Computed values

Compound	Space group	Theory	Remark	Result
strontium calcium copper oxide Sr$_{3}$CaCu$_{4}$O$_{8}$	Pmmm	r²SCAN	has imaginary modes	most imaginary phonon frequency -77 cm-1
silver palladium fluoride Ag$_{2}$PdF$_{6}$	P4$_{2}$/mnm	r²SCAN	has imaginary modes	most imaginary phonon frequency -15 cm-1; highest phonon frequency 560 cm-1; highest longitudinal phonon frequency at gamma 551 cm-1
TbB3O6	C2/c	r²SCAN	has imaginary modes	most imaginary phonon frequency -21 cm-1; highest phonon frequency 1583 cm-1; highest longitudinal phonon frequency at gamma 1583 cm-1
Ag2 Hg1 S2 Sn1 Te2	Fmm2	r2SCAN+rVV10	has imaginary modes	most imaginary phonon frequency -12 cm-1